crystal & space group & case & theory & remark & result \\
\hline
KGaGeO$_4$ & P6$_3$, #173 & - & MACE-MPA-0+D3(BJ) (machine-learned potential) & - & formation energy from the elements -2.04 eV/atom \\
Co$_2$PtNiSi$_4$ & Pm, #6 & -2.4% [010] uniaxial strain & DFT (r2SCAN) & - & density of electronic states g(E) within roughly 0.2 eV on either side of the Fermi level 0.260 states/eV per atom; strain energy 2.873 meV/atom; uniaxial stress (tension positive) -2.475 GPa \\
TaAl & Cmmm & - & DFT (r2SCAN) & - & volume per atom 16.5 Å^3/atom \\
GeSb$_2$Se$_4$ & - & 2D form, in-plane uniaxial ε = +1%, ⊥ shortest lattice translation & DFT (PBE) & doubtful & ionization potential 4.85 eV \\
Sr$_2$HfTiO$_6$ & Amm2, #38 & (001) biaxial strain, ε = -1% & revPBE & doubtful & harmonic mean of the directional hole effective masses 1.415 m_0 \\
Ta$_2$MoCo$_9$ & R3m, #160 & +1.6% biaxial strain in (0001), no Poisson relaxation & DFT (LDA) & - & theoretical band gap E$_g$ 0.00 eV \\
InNa$_2$AgO$_2$ & I4mm, #107 & - & r2SCAN+D4 & without LO-TO splitting & highest-frequency Γ mode without LO–TO splitting 530 cm-1 \\
WN2 & Fd-3m & +1.5% uniaxial strain along [001] & DFT (PBE) & doubtful & static dielectric constant κ 31.2 \\